Computed values

According to HSE06 hybrid DFT, substitutional Ti on the Mo site in freestanding 2H-MoS2 monolayer (remark: the spin is unsure; such sites, shapes and spins missed their lab check) has a total spin moment, charge state +1 of 1 μ_B.

According to HSE06 hybrid DFT, an O-vacancy center (2 adjacent O exchanged for 2 N) near the interface in model 2 of the all-amorphous SiO2-on-InGaZnO4 heterostructure (within non-crystalline InGaZnO4, 3.2 Å from interface no. 1) (remark: one site in one model; the defect moves or rebonds away from this site) has a total spin magnetisation in charge state +4 of 0.00 μ_B.

According to HSE06 hybrid DFT, a Si dangling bond (backed by three Si, a model of the Pb1 centre) near the interface of structural model 3 of the Si(001)/SiO2 interface (1.1 Å from interface 1 on the Si side) (remark: one site in one model) has a total spin magnetisation in charge state +1 of 0.00 μ_B, a minimum bond length at the Si atom (Si–Si bond), charge state +1 of 2.269 Å and an IAO charge of the Si atom, charge state +1 of 0.14 e.

According to HSE06 hybrid DFT, an O vacancy with added S near the interface of amorphous Al2O3 on amorphous InGaZnO4 (5.1 Å into the amorphous Al2O3 from interface 1) (remark: one site in one model) has a total spin magnetisation in charge state +1 of 1 μ_B, a shortest interatomic distance from the S atom to a bonded neighbour, Al, charge state +1 of 2.237 Å, an IAO charge of the S atom, charge state +1 of -0.15 e and a Hirshfeld spin on the main spin-bearing atom, S, q = +1 of 0.42 μ_B.